Simulation summary

formula & method & remark & thermochemical threshold energy at 0 K [eV] \\
\hline
gas-phase ion-pair formation e⁻ + AlH(OiPr) → AlH⁻ + OiPr⁺ (rearranged) + e⁻ & B2GP-PLYP-D3(BJ)//ωB97X-D3(BJ) & not checked against measurements & 9.06 \\
gas-phase DI channel e⁻ + BCl$_2$Br → 2e⁻ + BCl$_2$⁺ + Br & PBE0-D3(BJ)//ωB97X-D3(BJ) & not checked against measurements & 11.67 \\